Calculated properties

germanium, oxygen interstitial (O_i), at the measured lattice, charge 0, C1 but nearly C2 symmetry, atom: the defect's O, with 2 Ge as neighbours by DFT-r2SCAN -> Ge–O–Ge bond angle 136 degrees